Calculations on PtAs2(100) (Pa-3) covered by CuAl(001) (C2/m) with r2SCAN+rVV10 (remark: this method failed a lab check: work of separation) yield a work of separation of 2.05 J/m². Calculations on RuAl(110) on Hf-ended SrHfO3(010) (orthorhombic perovskite structure) with r2SCAN+rVV10 (remark: this method failed a lab check: a work of adhesion's change between two substrates) yield a work of separation of 1.44 J/m², a work of adhesion (at most twice the metal's surface energy) of 1.44 J/m² and a contact angle of 118 degrees. Calculations on Fm-3m Ni(100) on Pnma MoO3(100) with r2SCAN+rVV10 (remark: this method failed a lab check: work of separation) yield a work of separation of 1.53 J/m². Calculations on Sr3BiN(100) (Pm-3m) covered by Ca3VN3(100) (Cmcm) with r2SCAN+rVV10 yield a work of separation of 1.83 J/m², a shortest distance across of 2.41 Å and an interface dipole of 0.27 eV. Calculations on AlGaAs2(100) (P-4m2) [zincblende (110)] covered by La(0001) (P63/mmc) with r2SCAN+rVV10 (remark: this method failed a lab check: work of separation) yield a work of separation of 2.05 J/m². Calculations on Cu(001) on CdF2(110) (fluorite structure) with r2SCAN+rVV10 (remark: this method failed a lab check: a work of adhesion's change between two substrates) yield a work of separation of 1.12 J/m², a work of adhesion (at most twice the metal's surface energy) of 1.12 J/m² and a contact angle of 116 degrees. With r2SCAN+rVV10, we obtain for MoS2(0001) (P63/mmc) covered by KMgF3(100) (Pm-3m) a work of separation of 0.36 J/m², a shortest distance across of 2.88 Å and an interface dipole of 0.29 eV. Calculations on Si3Ge(112) (P-4m2) [diamond structure (110)] covered by CuInS2(110) (I-42d) with r2SCAN+rVV10 yield a work of separation of 2.07 J/m², a shortest distance across of 2.23 Å and an interface dipole of -0.18 eV.